{"formula": "amorphous InGaZnO₄ with a low mass density of 5.53 g cm⁻³", "case": "O atom (neighbours Zn at 1.88 Å (which has 4 O), In at 2.07 Å (4 O), In at 2.18 Å (5 O); 3.01 Å from the defect) at an O vacancy with one H 2.6 Å away (charge 0; as H on metal; the missing O was bonded to 4 In; the metals nearest to the vacant site are In at 2.1 Å, In at 2.2 Å, In at 2.6 Å, In at 2.7 Å and Ga at 3.6 Å)", "xc": "LAK on r2SCAN geometries", "remark": "a learned potential made the glass; this form is never the stable one in HSE06", "Ns↑ − Ns↓ in the atom's PAW sphere [electrons]": 0.003, "p-orbital spin population in the atom's PAW sphere [electrons]": 0.057}
{"formula": "reaction Ni(iPr-amd)2(g) + 4 SiH3Cl(g) → NiSi2(s) + 2 CH3CH(CH3)NCHCH3(g) + 2 SiCl2(g) + 2 CH3CN(g) + C2H2(g) + 8 H2(g)", "case": "iPr-amd: N,N'-diisopropylacetamidinate", "xc": "rev-vdW-DF2", "remark": "this method missed its lab check, putting depositions too far uphill", "electronic contribution to the reaction energy [eV]": 6.56, "reaction Gibbs energy at 200 °C with all gaseous species at partial pressures of 1 bar [eV]": -1.35, "reaction Gibbs energy at 300 °C with all gaseous species at partial pressures of 1 bar [eV]": -2.76, "reaction Gibbs energy at 400 °C with all gaseous species at partial pressures of 1 bar [eV]": -4.18}
{"formula": "Mo(110) with no preadsorbed species", "case": "band of the O-H stretch of OH bonded to three Mo (one mode per cell) at the reacting site before the step OH* → O* + H* (earlier: OH is adsorbed alone), 1.1 nm² cell", "xc": "rev-vdW-DF2", "remark": "not checked against measurements", "absolute IR intensity A per cell (E-field perpendicular to the surface) [km/mol]": 36}
{"formula": "Ce_Ti-doped TiO₂ anatase (I41/amd) at 1.56% Ti-site occupancy (4.6×10^20 cm^-3)", "case": "periodic array of neutral dopants, at the undoped r2SCAN lattice, no spin-orbit coupling", "xc": "TASK on r2SCAN geometries", "remark": "not checked against measurements", "mean energy of the Ce f level in the conduction band (above the valence band edge) [eV]": 3.43, "bottom of the Ce f level in the conduction band (above the valence band edge) [eV]": 3.14, "top of the Ce f level in the conduction band (above the valence band edge) [eV]": 3.65, "filling of the Ce f level in the conduction band [%]": 0.0, "share on Ce of the Ce f level in the conduction band [%]": 75}
{"formula": "one Cl atom replacing one O atom in amorphous Ga-Zn oxide (Ga:Zn atomic ratio 1:2)", "case": "mean over sites, Fermi level at the conduction band minimum, against ½Cl2 and ½O2", "xc": "HISS", "remark": "a learned potential made the glass; not checked against measurements; some of its traps are shallow in r2SCAN, and may ionise in a larger cell", "defect formation energy E^f[X^q] for q = -1 [eV]": 2.59}
{"formula": "one Sc atom on a free-standing octahedral (1T) ZrS₂ monolayer missing one S atom from the upper face and a nearest S atom from the lower face", "xc": "RPBE on r2SCAN+rVV10 geometries", "remark": "not checked against measurements; may not be converged; the empty opening is metastable; a trap on the path costs more to leave; the highest hop lies on one face, not in the crossing", "cross-layer diffusion barrier starting at the landing site [eV]": 1.17}
{"formula": "amorphous gallium-zinc oxide (2:1 Ga:Zn)", "case": "Zn atom (with a share of the trapped electrons; neighbours O at 1.94, 1.96 and 2.25 Å; nearest metal Zn at 2.42 Å; 1.64 Å from the defect) at an O vacancy (charge 0; the missing O was bonded to 2 Ga and 2 Zn; nearest metals Zn at 1.6 Å, Zn at 1.6 Å, Ga at 1.9 Å, Ga at 2.5 Å and Ga at 3.5 Å)", "xc": "HSE06 on r2SCAN geometries", "remark": "such values missed their lab check; a learned potential made the glass", "⁶⁷Zn C_Q [MHz]": 26.4, "ηQ": 0.23}
{"formula": "bare GaAs(110)", "case": "gain peak (mostly the symmetric C-H stretch of CH3 bonded to N) in the infrared difference spectrum (after less before, reacting groups only, field normal to the surface, 20 cm-1 line width) of the step SiMe3(NMe2) → SiMe3* + NMe2*, 1.4 nm² cell", "xc": "r2SCAN+rVV10", "remark": "not checked against measurements; the product may have lower forms", "per-cell gain in infrared absorption intensity, given as that of one equally tall line [km/mol]": 25}
{"formula": "Co atom inserted into amorphous Y₂Si₂O₇", "case": "mean over cells' lowest sites", "xc": "HSE06 on r2SCAN geometries", "remark": "not checked against measurements; a learned potential made the glass", "(3+/2+) triple donor level above the valence band [eV]": 0.77, "(2+/+) double donor level above the valence band [eV]": 3.80, "(+/-) transition level above the valence band [eV]": 4.51}
{"formula": "reactant complex of the gas-phase protolysis Mo((CH3)3CN)2(N(CH3)2)2 + CH3OH → Mo((CH3)3CN)2(N(CH3)2)(CH3O) + HN(CH3)2", "case": "singlet", "xc": "ωB97M-V//ωB97X-D3(BJ)", "remark": "not checked against measurements", "H − H(separated reactants) at 298 K [kJ mol⁻¹]": -28.9}
{"formula": "hexagonal La2O3", "sg": "P-3m1", "case": "Al on La's site next to a vacancy of O, charge -1, at a 4-fold site of O, C1 but nearly Cs symmetry, local vibrational mode: the highest of 2", "xc": "r2SCAN meta-GGA", "remark": "its lab check passed, but had no case like this", "harmonic wavenumber shift Δν for ¹⁸O-for-¹⁶O substitution at one oxygen atom 1.84 Å from the defect's aluminum [cm^-1]": -6.0}
{"formula": "amorphous Ga-Zn oxide (Ga:Zn = 1:1)", "case": "Ga atom (neighbours O at 1.81, 1.82, 1.83 and 1.86 Å; nearest metal Zn at 2.81 Å; 2.29 Å from the defect) at interstitial H (charge +1; as a hydroxyl; nearest metals Ga at 2.3 Å, Ga at 2.3 Å, Zn at 2.4 Å, Ga at 2.7 Å and Zn at 3.0 Å)", "xc": "LAK on r2SCAN geometries", "remark": "such values missed their lab check; a learned potential made the glass; includes a lasting rearrangement of the glass", "C_Q (e²qQ/h) of ⁷¹Ga [MHz]": -14.4, "ηQ": 0.47}